crystal & case & theory & remark & lowest helium-ion bombardment energy capable of producing the threshold recoil [eV] & lowest neon-ion bombardment energy capable of producing the threshold recoil [eV] & lowest argon-ion bombardment energy capable of producing the threshold recoil [eV] & lowest krypton-ion bombardment energy capable of producing the threshold recoil [eV] & lowest xenon-ion bombardment energy capable of producing the threshold recoil [eV] & minimum incident electron energy to transfer the threshold recoil energy [keV] \\
\hline
clean Al(110) surface after addition of 1.1 O/nm² & recoil ejection of O from the surface, kick along the outward normal to the O atom, which has 3 O-Al bonds to the surface and is outermost, 0.90 nm² cell at 0 K & r2SCAN molecular dynamics & this method missed its lab check on differences between elements' cohesive energies; from the kinematics of one elastic head-on hit from behind, so not a sputtering threshold & 13.8 & 8.96 & 10.8 & 16.4 & 22.8 & 60.8 \\
reconstructed clean monoclinic HfO$_2$(001) after O → 2 Cl replacement at a density of 2.8 per nm² & recoil ejection of Cl from the surface, kick along the outward normal to the Cl atom, which has 3 Cl-Hf bonds to the surface and lies 2.26 Å below the highest atom, 1.06 nm² cell at 0 K & r2SCAN molecular dynamics & not checked against measurements; the fragment may still share charge with the slab where its flight was stopped; from the kinematics of one elastic head-on hit from behind, so not a sputtering threshold & 20.0 & 7.91 & 7.34 & 8.75 & 10.9 & 107 \\